Within RPBE//r²SCAN+rVV10, the clean monoclinic ZrO₂(1̄11) surface after O-to-S exchange at 5.3 sites per nm² (in-plane supercell area: 1.33 nm2) is found to have a modification-induced vacuum level shift, measured against the potential deep inside the slab of 1.35 eV.
Within PBEsol on HSE06 geometries, Fe on Ga's site next to a vacancy of N in wurtzite GaN (P63mc) (charge +3, spin 5/2, about C3v symmetry, nucleus: Ga with 4 N at 1.94 to 1.96 Å, 4.11 Å from the atom with the most spin, mean of 3 alike) (remark: the isotropic part lacks core polarization) is found to have an isotropic hyperfine parameter a(⁶⁹Ga) of -0.64 MHz and an anisotropic part (A∥ − a_iso)/2 of the ⁶⁹Ga hyperfine interaction of 0.26 MHz.
The etch step (*Si)Si(OH)3 + HF(g) → *SiH + SiF(OH)3(g) (HF breaking the last Si-Si back bond; once the site has reacted with 2 H2O) on Si(100)-(2×1), with one H on each dimer atom (1.18 nm² cell) was studied in transition-state theory on ωB97M-V//r²SCAN+rVV10 (remark: r2SCAN+rVV10 missed its lab check on barriers), where its base-10 logarithm of the forward rate per unoccupied site in s⁻¹, from the gas at 1 Torr, 25 °C equals -16.5, its base-10 logarithm of the forward rate per unoccupied site in s⁻¹, from the gas at 1 Torr, 250 °C equals -8.2, its base-10 logarithm of the forward rate per unoccupied site in s⁻¹, from the gas at 1 Torr, 600 °C equals -3.8, its log10 of the rate coefficient in s⁻¹ for crossing the activation barrier from the adsorbed state, 25 °C equals -13.0, its log10 of the rate coefficient in s⁻¹ for crossing the activation barrier from the adsorbed state, 250 °C equals -2.0 and its log10 of the rate coefficient in s⁻¹ for crossing the activation barrier from the adsorbed state, 600 °C equals 3.9.
Within r²SCAN+rVV10, a surface O atom (bonded to 5 Al; 2.2 Å below the adsorbate-free surface's top heavy atom; one of 2 alike) beside reacted InMe3 (split into CH3In (on O) and 2 × CH3 (on Al)) on bare α-Al2O3(0001) (coverage 0.73 per nm²) (remark: other products may be lower) is found to have a minimum O–Al bond length of 1.87 Å and a d_max(O–Al) of 2.13 Å.
Within HSE06 (relaxed in HSE06), F on O's site in amorphous In-Ga-Zn oxide (In:Ga:Zn = 2:1:3) (at an O site originally bonded to In at 2.10 Å, In at 2.10 Å, Zn at 2.17 Å, In at 2.26 Å) (remark: a learned potential made the glass; not checked against measurements; one site in one model) is found to have an energy change on filling the oxygen vacancy from ½F₂ (charge 0 before and +1 after, Fermi level at the conduction band edge, negative if favourable) of -4.97 eV and an energy change on filling the oxygen vacancy from ½F₂ (charge +2 before and +1 after, Fermi level at the conduction band edge, negative if favourable) of -4.19 eV.
The reaction Cl* + BuSH → SBu* + HCl (BuSH = butanethiol) on HfO₂(1̄11) (monoclinic, chlorinated, terminal Cl 2.3/nm², bridging Cl 6.9/nm²) (surface cell area 1.31 nm², p = 10 Pa) was studied in transition-state theory on optB88-vdW//r²SCAN+rVV10 (remark: r2SCAN+rVV10 missed its lab check on sticking probabilities; includes the strain of a crowded layer), where its Arrhenius parameter Ea for the rate constant from the adsorbed state at 250 °C equals 1.69 eV, its base-10 logarithm of the unimolecular rate constant from the adsorbed state in s⁻¹ at 250 °C equals -5.2, its log10 of the reverse rate constant in s⁻¹ at 250 °C equals 0.7 and its lg of the reactive collision probability at the surface at 250 °C equals -17.0.
CO* on Ru(101̄1) (periodic surface cell of 0.93 square nanometres) was studied in rev-vdW-DF2, where its WF at 1.1 per nm² equals 5.56 eV, its average QTAIM (Bader) charge per adsorbate at 1.1 nm⁻² equals -0.57 e, its WF at 4.3 per nm² equals 6.02 eV, its average QTAIM (Bader) charge per adsorbate at 4.3 nm⁻² equals -0.24 e, its WF at 7.6 per nm² equals 6.55 eV and its average QTAIM (Bader) charge per adsorbate at 7.6 nm⁻² equals -0.28 e.
gaseous ZrCl3I (name: trichloroiodozirconium) was studied in binary-encounter-Bethe (BEB) theory on Hartree-Fock orbitals with an ωB97M-V threshold (remark: not checked against measurements; Hartree-Fock's electronic state may differ from DFT's), where its total electron-impact ionization cross section Q_ion(100 eV) equals 16.5 Å², its total electron-impact ionization cross section Q_ion(200 eV) equals 12.6 Å², its total electron-impact ionization cross section Q_ion(500 eV) equals 7.21 Å² and its total electron-impact ionization cross section Q_ion(1000 eV) equals 4.32 Å².
Within rev-vdW-DF2//r²SCAN+rVV10, the reaction [C4H10O3P]* + Ru(dmbd)(CO)3 → [C4H10O3P]Ru(dmbd)(CO)2* + CO (Ru(dmbd)(CO)3 = tricarbonyl(2,3-dimethylbutadiene)ruthenium) at a full inhibitor layer of butylphosphonic acid (bound by BuPO3H2 + OH* → PC4H10O3* + H2O; 3.4 per nm²) on amorphous SiO₂ with 4.1 OH/nm² (1.45 nm² periodic slab model) (remark: not checked against measurements; one patch of a glass that a learned potential made; the slab has a lower form) is found to have an energy of the adsorbed products relative to the separated reactants of 0.81 eV and a reaction energy from the separated reactants to the separated products of 0.96 eV.
the gas-phase dissociative ionization e⁻ + Ir(acac)(chd) → Ir(acac) + chd⁺ + 2 e⁻ (acac: acetylacetonato, chd: 1,3-cyclohexadiene) was studied in r²SCAN-D4//ωB97X-D3(BJ) (remark: not checked against measurements), where its thermochemical threshold at 0 K equals 12.09 eV.
Within rev-vdW-DF2, the Ti(C₅H₅)Cl₃ crystal (molecular crystal, SG P21/m, 2 f.u./primitive cell) is found to have an average Ti-Cl bond distance of 2.239 Å, an average Ti-C bond distance of 2.353 Å, a closest approach of chlorine and hydrogen atoms in different molecules of 2.68 Å, a closest approach of chlorine and carbon atoms in different molecules of 3.47 Å, a min. intermol. Cl-Cl dist. of 3.61 Å and a closest approach of titanium and chlorine atoms in different molecules of 4.39 Å.
the reaction Si3H8* → SiH3SiH2SiH2* + H* on Ni/Si-terminated NiSi(111) was studied in rev-vdW-DF2, where its Si-H separation at the saddle point for the dissociating bond equals 1.88 Å, its magnitude of the TS imaginary frequency with the slab atoms held fixed equals 371 cm^-1, its Bader charge on the adsorbate in the transition state (net) equals -0.23 e and its ZPVE correction to the forward barrier height equals -0.05 eV.